Computed values

crystal, space group, case, theory, remark, result
monoclinic hafnium oxide, "P2₁/c, #14", "substitutional molybdenum on the hafnium site (Mo_Hf), charge -1, spin 3/2, about C1 symmetry, nucleus: Hf with 7 O at 2.03 to 2.24 Å, 3.35 Å from the atom with the most spin", DD-PBE0 on HSE06 geometries, -, N↑ − N↓ in the atom's Voronoi cell 0.008 electrons
a-In–Ga–Zn–O with cation ratio In:Ga:Zn = 2:1:2, -, "In atom (neighbours O at 2.10, 2.18, 2.26 and 2.28 Å; H at 1.73 Å; nearest metal Zn at 3.05 Å; 1.73 Å from the defect) at an O vacancy holding two H (charge 0; as two H on metals; the missing O was bonded to 1 In, 1 Ga and 2 Zn; nearest metals Zn at 2.0 Å, Zn at 2.0 Å, Ga at 2.5 Å, In at 2.8 Å and Zn at 3.1 Å)", LAK on r2SCAN geometries, "such values missed their lab check, which had only other elements; a learned potential made the glass; includes a lasting rearrangement of the glass", nuclear quadrupole interaction constant C_Q(¹¹⁵In) -465 MHz; EFG asymmetry parameter η 0.49
amorphous Ga2O3, -, "H atom (neighbours Ga at 1.58 Å (which has 3 O), Ga at 1.73 Å (5 O); nearest O at 2.46 and 2.48 Å) at an O vacancy holding one H (charge 0; as H on metal; the missing O was bonded to 3 Ga; nearest metals Ga at 2.2 Å, Ga at 2.4 Å, Ga at 2.6 Å, Ga at 3.1 Å and Ga at 3.3 Å)", r²SCAN, not checked against measurements; a learned potential made the glass; this form is never the stable one in HSE06, ¹H isotropic hyperfine parameter a 11.5 MHz; ¹H HFCC (smallest-magnitude principal component) 10.2 MHz; ¹H hyperfine coupling tensor principal component (intermediate in magnitude) 11.1 MHz; largest-magnitude principal value of the ¹H hyperfine tensor 13.2 MHz
hexagonal Zr₅Sn₃, "P6₃/mcm, #193", at the r2SCAN equilibrium geometry, PBEsol + Boltzmann transport with a constant mean free path, the same calculation in r2SCAN missed its lab check, apparent carrier concentration from the magnitude of the mean Hall coefficient at 295 K 2.91 ×10²² cm⁻³; carrier Hall mobility normalised to a mean free path of 1 nm at 295 K 0.747 cm²/Vs